According to PBEsol+D3(BJ), AlB2N3 (space group I-4m2, no. 119) (+1.5% (110) biaxial strain) has a cell volume per atom of 7.3 Å³ per atom.

At the HSE06 level, Mg3Ir2RhIn3 (space group P-62m, no. 189) shows a cell volume per atom of 17.4 Å³ per atom.

At the r2SCAN level, LuAlO3 (space group R32) shows a cell volume per atom of 11.0 Å³ per atom.

According to Stillinger-Weber (force field), Hg2SeTe (space group R3m) (+1.5% biaxial strain in the (11-20) plane) has a cell volume per atom of 31.3 Å³ per atom.